Computed values

1. (100)-oriented tetragonal GaTh2 surface in I4/mcm, thickness t = 11.2 Å: r2SCAN meta-GGA E_surf 1.54 J/m²
2. monoclinic GeSi2O6 in C2, Ga substituting for Ge (GaGe), substituted fraction x = 1/4: PET-OMat-S (machine-learned potential) energy of substitution 1.24 eV
3. (0001)-oriented rhombohedral AlGaO3 surface in R-3, thickness t = 13.3 Å: PET-MAD-S 1.6+D3(BJ) (machine-learned potential) E_surf 1.46 J/m²
4. hexagonal InMo3Se3 in P6_3/m: TPSS (remark: doubtful: it includes the strain energy of another functional's geometry) ΔE_f -0.44 eV/atom
5. trigonal SnGeSe4 in P-3m1, Bi substituting for Sn (BiSn), substituted fraction x = 1/4: SevenNet-0 (machine-learned potential) (remark: doubtful: it includes the strain energy of another functional's geometry) energy of substitution 0.91 eV
6. Sr2VReO6 in Fm-3m, N substituting for O, 16.7% N: r2SCAN meta-GGA mean density of states in a window of roughly ±0.4 eV centred on E_F 0.356 states/eV per atom
7. orthorhombic AgNaCl2 in Pmmn: DFT (PBE) average volume per atom 22.8 Å3/atom
8. CoCu in P-6m2: DFT (PBE) mean density of states in a window of roughly ±0.2 eV centred on E_F 0.962 states/eV per atom, Fermi velocity averaged over the Fermi surface 3.267 10⁵ m/s, spin polarization ratio near the Fermi energy -64.44 %, maximum local spin moment 1.625 Bohr magnetons
9. orthorhombic BiBa4P in Cmcm: MACE-MPA-0 (machine-learned potential) highest Gamma-point phonon wavenumber of the calculated cell 137.8 cm-1
10. trigonal AlGa3In4N8 in P3m1, Sn substituting for In (SnIn) (site 2 of 4), substituted fraction x = 1/12: DFT-LDA (remark: doubtful: it includes the strain energy of another functional's geometry) energy of substitution 0.38 eV
11. trigonal AlInScN3 in P3m1, neutral Al-site vacancy (VAl), 24-atom supercell, elemental reference states: r2SCAN meta-GGA (remark: doubtful: it includes the strain energy of another functional's geometry) formation energy 7.76 eV
12. (111)-oriented cuprite-type silver(I) oxide surface, thickness t = 5.4 Å: HSE06 hybrid DFT calculated energy band gap 1.59 eV [expt.: bulk Ag2O (Pn-3m): band gap = 1.4 eV]